First-principles data

DFT (r2SCAN) run on tetragonal LaMgCoAl2 (space group P4/mmm, #123) finished: plasma energy ħω_p = 2.23 eV, root mean square (RMS) electron velocity on the Fermi surface = 4.62 ×10⁵ m/s, product of resistivity and mean free path = 47.7 ×10⁻¹⁶ Ω m², min. plasma freq. = 1.64 eV, ħω_p (max) = 2.47 eV, ρ × λ (best axis) = 37.4 ×10⁻¹⁶ Ω m²